Simulation summary

1. Ca₅Pd (P-62m): optB88-vdW DOS within ~0.2 eV of E_F 0.842 states/eV per atom